Computed values

DFT (r2SCAN) predicts that a substitutional nitrogen impurity (N_O) in amorphous In-Ga-Zn-O of composition In:Ga:Zn = 1:2:1 (charge +1, as N bonded to an O, with O bonded to Ga at 2.10 Å, In at 2.24 Å, In at 2.46 Å, and N bonded to Zn at 1.93 Å, Zn at 2.03 Å, In at 2.15 Å) (remark: a learned potential made the glass) has an O–N bond distance of 1.521 Å, a harmonic wavenumber of the highest localised defect vibration (host immobilised) of 744 1/cm, a Bader charge q_Bader of that O of -0.91 e and a Bader charge q_Bader of that N of -0.83 e.
DFT (r2SCAN) predicts that N on O's site in amorphous In-Zn oxide (In:Zn = 1:5) (charge +1, as N bonded to an O, with O bonded to Zn at 1.94 Å, Zn at 1.99 Å, Zn at 2.20 Å, and N bonded to Zn at 1.93 Å, In at 2.21 Å, In at 2.28 Å) (remark: a learned potential made the glass) has an O–N bond distance of 1.539 Å, a harmonic wavenumber of the highest localised defect vibration (host immobilised) of 761 1/cm, a Bader charge q_Bader of that O of -0.91 e and a Bader charge q_Bader of that N of -0.86 e.
DFT (r2SCAN) gives a substitutional nitrogen impurity (N_O) in amorphous In-Ga-Zn-O of composition In:Ga:Zn = 2:1:3 (charge +1, as N bonded to an O, with O bonded to In at 2.18 Å, In at 2.41 Å, Zn at 2.49 Å, and N bonded to Zn at 1.98 Å, In at 2.22 Å, In at 2.23 Å) (remark: a learned potential made the glass) an O–N bond distance of 1.524 Å, a harmonic wavenumber of the highest localised defect vibration (host immobilised) of 736 1/cm, a Bader charge q_Bader of that O of -0.89 e and a Bader charge q_Bader of that N of -0.85 e.
DFT (r2SCAN) gives N-doped amorphous In-Ga-O (one N_O, In:Ga = 3:1) (charge +1, as N bonded to an O, with O bonded to Ga at 1.95 Å, Ga at 2.16 Å, and N bonded to Ga at 1.94 Å, Ga at 1.99 Å, In at 2.22 Å) (remark: a learned potential made the glass) an O–N bond distance of 1.551 Å, a harmonic wavenumber of the highest localised defect vibration (host immobilised) of 768 1/cm, a Bader charge q_Bader of that O of -0.90 e and a Bader charge q_Bader of that N of -0.93 e.
DFT (r2SCAN) gives a substitutional nitrogen impurity (N_O) in amorphous In-Ga-Zn-O of composition In:Ga:Zn = 3:2:1 (charge +1, as N bonded to an O, with O bonded to Ga at 1.97 Å, In at 2.58 Å, and N bonded to Zn at 1.92 Å, Ga at 1.93 Å, In at 2.31 Å) (remark: a learned potential made the glass) an O–N bond distance of 1.535 Å, a harmonic wavenumber of the highest localised defect vibration (host immobilised) of 748 1/cm, a Bader charge q_Bader of that O of -0.90 e and a Bader charge q_Bader of that N of -0.92 e.
DFT (r2SCAN) gives a substitutional nitrogen impurity (N_O) in amorphous In-Ga-Zn-O of composition In:Ga:Zn = 2:2:1 (charge +1, as N bonded to an O, with O bonded to In at 2.16 Å, In at 2.21 Å, In at 2.28 Å, and N bonded to Zn at 2.04 Å, In at 2.15 Å, In at 2.48 Å, In at 2.58 Å) (remark: a learned potential made the glass) an O–N bond distance of 1.581 Å, a harmonic wavenumber of the highest localised defect vibration (host immobilised) of 703 1/cm, a Bader charge q_Bader of that O of -0.95 e and a Bader charge q_Bader of that N of -0.90 e.
DFT (r2SCAN) gives a substitutional nitrogen impurity (N_O) in amorphous In-Ga-Zn-O of composition In:Ga:Zn = 1:3:2 (charge +1, as N bonded to an O, with O bonded to Zn at 2.04 Å, In at 2.34 Å, and N bonded to Ga at 1.86 Å, Ga at 1.95 Å, Zn at 2.03 Å) (remark: a learned potential made the glass) an O–N bond distance of 1.493 Å, a harmonic wavenumber of the highest localised defect vibration (host immobilised) of 822 1/cm, a Bader charge q_Bader of that O of -0.83 e and a Bader charge q_Bader of that N of -0.93 e.
DFT (r2SCAN) gives N-doped amorphous In-Ga-O (one N_O, In:Ga = 1:5) (charge +1, as N bonded to an O, with O bonded to Ga at 1.88 Å, Ga at 2.01 Å, and N bonded to Ga at 1.85 Å, Ga at 1.87 Å) (remark: a learned potential made the glass) an O–N bond distance of 1.497 Å, a harmonic wavenumber of the highest localised defect vibration (host immobilised) of 873 1/cm, a Bader charge q_Bader of that O of -0.90 e and a Bader charge q_Bader of that N of -0.94 e.